the gas-phase reaction Cr(CO)5 → Cr(CO)4 + CO; ωB97M-V//PBE0-D3(BJ) (remark: this method missed its lab check); bond dissociation enthalpy at 298 K: 151.0 kJ/mol; Gibbs energy of reaction at 298 K and 1 bar: 104 kJ/mol; Gibbs energy of reaction at 500 K and 1 bar: 70 kJ/mol; Gibbs energy of reaction at 700 K and 1 bar: 37 kJ/mol
gas-phase reaction NI2 → NI + I; ωB97M(2)//PBE0-D3(BJ) (remark: not checked against measurements); bond dissociation enthalpy at 298 K: 126.6 kJ/mol
gas-phase reaction Ba(hfac)2 → Ba(hfac) + hfac, hfac: hexafluoroacetylacetonato; PBE0-D3(BJ) (remark: not checked against measurements); bond dissociation enthalpy at 298 K: 459.1 kJ/mol; reaction entropy at 298 K and 1 bar: 194 J/(mol K)
gas-phase reaction ZrCl3(SH) → ZrCl3 + SH; ωB97M-V//PBE0-D3(BJ) (remark: not checked against measurements); bond dissociation enthalpy at 298 K: 356.2 kJ/mol; Gibbs energy of reaction at 298 K and 1 bar: 316 kJ/mol; Gibbs energy of reaction at 500 K and 1 bar: 287 kJ/mol; Gibbs energy of reaction at 700 K and 1 bar: 260 kJ/mol
gas-phase reaction Ru(dmbd)(CO)3 → Ru(dmbd)(CO)2 + CO, dmbd: 2,3-dimethylbutadiene; PBE0-D3(BJ) (remark: this method missed its lab check); bond dissociation enthalpy at 298 K: 181.5 kJ/mol; reaction entropy at 298 K and 1 bar: 167 J/(mol K)
the gas-phase reaction SbMe2(SiMe3) → SbMe2 + SiMe3; CCSD(T)//PBE0-D3(BJ); bond dissociation enthalpy at 298 K: 253.2 kJ/mol
gas-phase reaction AlH → Al + H; CCSD(T)//PBE0-D3(BJ) (remark: not checked against measurements); bond dissociation enthalpy at 298 K: 300.5 kJ/mol
the gas-phase reaction Zn(iPr)2 → Zn(iPr) + iPr; ωB97M(2)//PBE0-D3(BJ) (remark: the same calculation in ωB97M-V missed its lab check); bond dissociation enthalpy at 298 K: 259.0 kJ/mol
gas-phase reaction Ti(OMe)4(py) → Ti(OMe)4 + pyridine, py: pyridine; CCSD(T)//PBE0-D3(BJ) (remark: not checked against measurements); bond dissociation enthalpy at 298 K: 60.8 kJ/mol
the gas-phase reaction SiH3(tBu) → SiH3 + tBu; PBE0-D3(BJ); bond dissociation enthalpy at 298 K: 308.5 kJ/mol; reaction entropy at 298 K and 1 bar: 189 J/(mol K)
gas-phase reaction Mo(OtBu)4 → Mo(OtBu)3 + OtBu; PBE0-D3(BJ) (remark: not checked against measurements; a ground state's spin is unsure); bond dissociation enthalpy at 298 K: 298.5 kJ/mol; reaction entropy at 298 K and 1 bar: 203 J/(mol K)
the gas-phase reaction Hf(NH2)2(NMe2)2 → Hf(NH2)2(NMe2) + NMe2; CCSD(T)//PBE0-D3(BJ) (remark: not checked against measurements); bond dissociation enthalpy at 298 K: 393.2 kJ/mol
the gas-phase reaction Zr(NMe2)4(NCMe) → Zr(NMe2)4 + MeCN, NCMe: acetonitrile; PBE0-D3(BJ) (remark: not checked against measurements); bond dissociation enthalpy at 298 K: 26.9 kJ/mol; reaction entropy at 298 K and 1 bar: 136 J/(mol K)
gas-phase reaction SbMe2(NH2) → SbMe2 + NH2; CCSD(T)//PBE0-D3(BJ) (remark: not checked against measurements); bond dissociation enthalpy at 298 K: 273.3 kJ/mol
gas-phase reaction Ga(NH2)3 → Ga(NH2)2 + NH2; ωB97M(2)//PBE0-D3(BJ) (remark: not checked against measurements); bond dissociation enthalpy at 298 K: 379.3 kJ/mol
gas-phase reaction SiH3(SiCl3) → SiH3 + SiCl3; CCSD(T)//PBE0-D3(BJ); bond dissociation enthalpy at 298 K: 323.6 kJ/mol